Computed values

Q: What does LAK on r2SCAN geometries give for an O atom (bonded to 1 In and 2 Ga at 1.85 to 2.12 Å) in low-density a-InGaZnO4 model with ρ = 4.75 g·cm⁻³ (defect-free, quenched sample 4) (remark: such values missed their lab check; a learned potential made the glass)?
A: The oxygen-17 quadrupolar coupling C_Q is 4.98 MHz.

Q: What does LAK on r2SCAN geometries give for an O atom (bonded to 1 In and 4 Zn at 2.00 to 2.22 Å) in amorphous In-Zn oxide (In:Zn = 1:3) (defect-free, quenched sample 2) (remark: such values missed their lab check; a learned potential made the glass)?
A: The oxygen-17 quadrupolar coupling C_Q is 0.70 MHz.

Q: What does HSE06 on r2SCAN geometries give for an O atom (bonded to 3 In; 3.09 Å from the defect) at an O vacancy holding two H (charge +2; as one H on metal and a hydroxyl; the missing O was bonded to 2 In and 2 Zn; nearest metals In at 2.2 Å, In at 2.6 Å, Zn at 2.7 Å, Zn at 3.0 Å and In at 3.8 Å) in amorphous In-Ga-Zn oxide (In:Ga:Zn = 2:1:2) (remark: such values missed their lab check; a learned potential made the glass; the structure isn't a minimum in HSE06; the sign means little, as η is near 1)?
A: The oxygen-17 quadrupolar coupling C_Q is 4.48 MHz.

Task: estimate the HSE06 on r2SCAN geometries result for an O atom (bonded to 1 In, 1 Ga and 1 Zn at 1.83 to 2.10 Å) in amorphous oxide with a metal composition of In:Ga:Zn = 3:1:2 (defect-free, quenched sample 1) (remark: such values missed their lab check; a learned potential made the glass).
Answer: oxygen-17 quadrupolar coupling C_Q 5.77 MHz

Q: What does HSE06 on r2SCAN geometries give for an O atom (bonded to 4 Zn; 3.17 Å from the defect) at interstitial H (charge +1; as a hydroxyl; nearest metals Zn at 2.3 Å, Ga at 2.4 Å, Ga at 2.8 Å, Zn at 3.0 Å and Zn at 3.1 Å) in amorphous Ga-Zn oxide (Ga:Zn = 1:2) (remark: such values missed their lab check; a learned potential made the glass; includes a lasting rearrangement of the glass)?
A: The oxygen-17 quadrupolar coupling C_Q is -1.57 MHz.

Q: What does r2SCAN with semicore states give for an O atom (bonded to 3 In and 1 Zn at 2.00 to 2.29 Å) in amorphous oxide with a metal composition of In:Ga:Zn = 4:2:3 (defect-free, quenched sample 1) (remark: such values missed their lab check; a learned potential made the glass)?
A: The oxygen-17 quadrupolar coupling C_Q is -2.04 MHz.

Q: What does HSE06 on r2SCAN geometries give for an O atom (bonded to 3 In; 3.34 Å from the defect) at an O vacancy (charge +2; the missing O was bonded to 3 In; nearest metals In at 2.2 Å, In at 2.6 Å, In at 2.7 Å, In at 3.4 Å and In at 3.7 Å) in In2O3 in the amorphous state (remark: such values missed their lab check; a learned potential made the glass; includes a lasting rearrangement of the glass)?
A: The oxygen-17 quadrupolar coupling C_Q is 4.76 MHz.

Task: estimate the r2SCAN result for an O atom (bonded to 2 In and 1 Ga; 3.75 Å from the defect) at interstitial H (charge -1; as H on metal; nearest metals In at 1.7 Å, Ga at 2.6 Å, Zn at 2.7 Å, Ga at 2.8 Å and Zn at 3.1 Å) in amorphous oxide with a metal composition of In:Ga:Zn = 2:1:3 (remark: such values missed their lab check; a learned potential made the glass; usually not the lowest form at this charge; includes a lasting rearrangement of the glass).
Answer: oxygen-17 quadrupolar coupling C_Q -5.03 MHz and EFG asymmetry parameter η 0.68

Q: What does r2SCAN with semicore states give for an O atom (bonded to 3 In and 1 Ga at 1.86 to 2.38 Å) in amorphous In-Ga-O with In:Ga = 3:1 (defect-free, quenched sample 3) (remark: such values missed their lab check; a learned potential made the glass)?
A: The oxygen-17 quadrupolar coupling C_Q is 2.03 MHz.

Q: What does r2SCAN give for an O atom (bonded to 1 In and 2 Ga at 1.81 to 2.10 Å) in amorphous In-Ga-O with In:Ga = 1:1 (defect-free, quenched sample 3) (remark: such values missed their lab check; a learned potential made the glass; the sign means little, as η is near 1)?
A: The oxygen-17 quadrupolar coupling C_Q is 3.18 MHz and the EFG asymmetry parameter η is 0.95.

Task: estimate the r2SCAN result for an O atom (bonded to 1 In and 3 Zn; to 1 In and 2 Zn without the defect; 3.38 Å from the defect) at interstitial H (charge +1; as a hydroxyl; nearest metals Zn at 2.5 Å, Zn at 2.7 Å, In at 2.7 Å, Zn at 2.7 Å and Ga at 2.8 Å) in amorphous oxide with a metal composition of In:Ga:Zn = 1:3:6 (remark: such values missed their lab check; a learned potential made the glass; includes a lasting rearrangement of the glass).
Answer: oxygen-17 quadrupolar coupling C_Q 2.23 MHz and EFG asymmetry parameter η 0.52

Q: What does r2SCAN give for an O atom (bonded to 3 In; 3.73 Å from the defect) at interstitial H (charge -1; as a hydroxyl; nearest metals Zn at 2.1 Å, Zn at 2.3 Å, Ga at 2.3 Å, In at 2.7 Å and In at 3.0 Å) in amorphous oxide with a metal composition of In:Ga:Zn = 2:1:1 (remark: such values missed their lab check; a learned potential made the glass; it may ionize in a larger cell; metals trap two of the electrons, and in HSE06 such forms are almost never as stable as charge +1)?
A: The oxygen-17 quadrupolar coupling C_Q is 4.13 MHz and the EFG asymmetry parameter η is 0.18.

Q: What does LAK on r2SCAN geometries give for an O atom (bonded to 2 In and 2 Ga; 3.69 Å from the defect) at an O vacancy (charge 0; the missing O was bonded to 3 In and 1 Zn; nearest metals In at 1.7 Å, In at 2.1 Å, Zn at 2.3 Å, In at 2.4 Å and Zn at 3.3 Å) in amorphous In-Ga-Zn oxide (In:Ga:Zn = 4:1:1) (remark: such values missed their lab check; a learned potential made the glass; it may ionize in a larger cell)?
A: The oxygen-17 quadrupolar coupling C_Q is 3.67 MHz.

Task: estimate the r2SCAN result for an O atom (bonded to 2 In, 1 Ga and 1 Zn at 1.91 to 2.32 Å) in amorphous oxide with a metal composition of In:Ga:Zn = 1:1:2 (defect-free, quenched sample 1) (remark: such values missed their lab check; a learned potential made the glass).
Answer: oxygen-17 quadrupolar coupling C_Q -1.92 MHz and EFG asymmetry parameter η 0.66

Q: What does LAK on r2SCAN geometries give for an O atom (bonded to 1 In and 3 Zn; 2.80 Å from the defect) at an O vacancy holding one H (charge +1; as H on metal; the missing O was bonded to 2 Ga and 1 Zn; nearest metals Ga at 1.7 Å, Zn at 1.9 Å, Ga at 2.1 Å, Ga at 2.9 Å and In at 3.5 Å) in amorphous In-Ga-Zn oxide (In:Ga:Zn = 1:3:2) (remark: such values missed their lab check; a learned potential made the glass)?
A: The oxygen-17 quadrupolar coupling C_Q is 1.63 MHz.

Q: What does LAK on r2SCAN geometries give for an O atom (bonded to 3 In and 1 Ga at 1.94 to 2.44 Å) in amorphous In-Ga oxide (In:Ga = 2:1) (defect-free, quenched sample 2) (remark: such values missed their lab check; a learned potential made the glass)?
A: The oxygen-17 quadrupolar coupling C_Q is 3.44 MHz.

Task: estimate the HSE06 on r2SCAN geometries result for an O atom (bonded to 3 In and 1 Zn; 3.50 Å from the defect) at interstitial H (charge -1; as a hydroxyl; nearest metals In at 2.6 Å, In at 2.6 Å, In at 2.6 Å, In at 2.7 Å and In at 3.4 Å) in amorphous oxide with a metal composition of In:Ga:Zn = 10:1:1 (remark: such values missed their lab check; a learned potential made the glass; it may ionize in a larger cell; metals trap two of the electrons, and in HSE06 such forms are almost never as stable as charge +1).
Answer: oxygen-17 quadrupolar coupling C_Q 2.01 MHz

Q: What does r2SCAN give for an O atom (bonded to 1 In and 3 Zn at 1.92 to 2.14 Å) in amorphous In-Zn-O with In:Zn = 2:1 (defect-free, quenched sample 2) (remark: such values missed their lab check; a learned potential made the glass)?
A: The oxygen-17 quadrupolar coupling C_Q is 1.37 MHz and the EFG asymmetry parameter η is 0.37.

Task: estimate the r2SCAN result for an O atom (bonded to 1 Ga and 3 Zn at 1.96 to 2.02 Å) in amorphous Ga-Zn-O with Ga:Zn = 2:1 (defect-free, quenched sample 2) (remark: such values missed their lab check; a learned potential made the glass).
Answer: oxygen-17 quadrupolar coupling C_Q 3.30 MHz and EFG asymmetry parameter η 0.27

Q: What does LAK on r2SCAN geometries give for an O atom (bonded to 1 In, 1 Ga and 2 Zn; 3.92 Å from the defect) at an O vacancy (charge +2; the missing O was bonded to 2 In and 1 Zn; nearest metals Zn at 2.0 Å, In at 2.4 Å, In at 2.5 Å, In at 3.4 Å and In at 3.5 Å) in amorphous oxide with a metal composition of In:Ga:Zn = 5:1:3 (remark: such values missed their lab check; a learned potential made the glass; the sign means little, as η is near 1)?
A: The oxygen-17 quadrupolar coupling C_Q is 2.89 MHz.

Q: What does r2SCAN give for an O atom (bonded to 3 In and 1 Ga; 3.33 Å from the defect) at interstitial H (charge +1; as a hydroxyl; nearest metals Ga at 2.4 Å, Ga at 2.7 Å, In at 2.7 Å, Zn at 2.8 Å and Ga at 2.9 Å) in amorphous oxide with a metal composition of In:Ga:Zn = 2:3:1 (remark: such values missed their lab check; a learned potential made the glass)?
A: The oxygen-17 quadrupolar coupling C_Q is -2.02 MHz and the EFG asymmetry parameter η is 0.88.

Task: estimate the r2SCAN result for an O atom (bonded to 3 In and 1 Zn; 3.48 Å from the defect) at interstitial H (charge -1; as H on metal; nearest metals Zn at 1.6 Å, In at 1.9 Å, In at 2.9 Å, Zn at 3.1 Å and In at 3.5 Å) in amorphous In-Zn-O with In:Zn = 5:1 (remark: such values missed their lab check; a learned potential made the glass; usually not the lowest form at this charge).
Answer: oxygen-17 quadrupolar coupling C_Q -3.12 MHz and EFG asymmetry parameter η 0.55

Task: estimate the r2SCAN result for an O atom (bonded to 1 In, 1 Ga and 1 Zn; 3.60 Å from the defect) at an O vacancy holding two H (charge 0; as two H on metals; the missing O was bonded to 1 In, 2 Ga and 1 Zn; nearest metals Zn at 1.9 Å, Ga at 2.0 Å, In at 2.2 Å, Ga at 3.0 Å and Ga at 3.2 Å) in amorphous oxide with a metal composition of In:Ga:Zn = 1:2:1 (remark: such values missed their lab check; a learned potential made the glass; includes a lasting rearrangement of the glass).
Answer: oxygen-17 quadrupolar coupling C_Q 5.77 MHz and EFG asymmetry parameter η 0.64

Q: What does LAK on r2SCAN geometries give for an O atom (bonded to 3 Ga; 3.63 Å from the defect) at an O vacancy holding two H (charge +2; as one H on metal and a hydroxyl; the missing O was bonded to 4 Ga; nearest metals Ga at 1.8 Å, Ga at 2.1 Å, Ga at 2.2 Å, Ga at 2.4 Å and Ga at 3.3 Å) in amorphous Ga2O3 (remark: such values missed their lab check; a learned potential made the glass)?
A: The oxygen-17 quadrupolar coupling C_Q is 5.01 MHz.

Q: What does r2SCAN give for an O atom (bonded to 2 In and 1 Ga; 2.66 Å from the defect) at an O vacancy (charge +2; the missing O was bonded to 1 In and 2 Ga; nearest metals In at 2.2 Å, Ga at 2.7 Å, Ga at 2.8 Å, In at 3.3 Å and Ga at 3.5 Å) in amorphous In-Ga-Zn oxide (In:Ga:Zn = 1:4:1) (remark: such values missed their lab check; a learned potential made the glass)?
A: The oxygen-17 quadrupolar coupling C_Q is 4.31 MHz and the EFG asymmetry parameter η is 0.29.

Q: What does LAK on r2SCAN geometries give for an O atom (bonded to 2 In and 1 Ga; to 2 In, 1 Ga and 1 Zn without the defect; 3.53 Å from the defect) at interstitial H (charge -1; as H on metal; nearest metals In at 1.8 Å, In at 2.2 Å, Ga at 2.9 Å, In at 3.0 Å and Zn at 3.7 Å) in amorphous oxide with a metal composition of In:Ga:Zn = 3:1:1 (remark: such values missed their lab check; a learned potential made the glass; usually not the lowest form at this charge; includes a lasting rearrangement of the glass)?
A: The oxygen-17 quadrupolar coupling C_Q is 3.98 MHz.